Simulation summary

Q: What does r²SCAN+SOC give for a neutral Sn-on-Ru antisite in Ti3Ru2Sn3 [P-62m] (24-atom cell, from the pure elements)?
A: The formation energy is 1.8 eV.